According to r2SCAN meta-GGA, K substituting for Cs (18-fold site) in Cs6Fe2O5 (Cm) (sublattice concentration 1/12) has a theoretical width of the largest electronic gap close to E_F of 1.890 eV and a theoretical HOMO-LUMO gap of 1.890 eV.

According to HSE12, a neutral Te vacancy (site 2 of 2) in Tl2Cu2GeTe4 (Fmm2) (36-atom cell) (remark: doubtful) has a theoretical width of the largest electronic gap close to E_F of 0.966 eV and a theoretical HOMO-LUMO gap of 0.966 eV.

According to HSE06 hybrid DFT, a neutral S monovacancy (next to 2 Cd and 4 Pb) in Pb6CdSnS8 (P2/m) (simulation box of 32 atoms) has a theoretical width of the largest electronic gap close to E_F of 0.478 eV and a theoretical HOMO-LUMO gap of 0.478 eV.

According to HSE06 hybrid DFT, S substituting for O in BaRhSbO6 (P312) (16.7% S) has a theoretical width of the largest electronic gap close to E_F of 1.338 eV, a theoretical HOMO-LUMO gap of 0.890 eV, a net magnetic moment of the simulation cell (spin only) of 2 μ_B and a largest single-site spin moment (m_max) of 1.057 μ_B.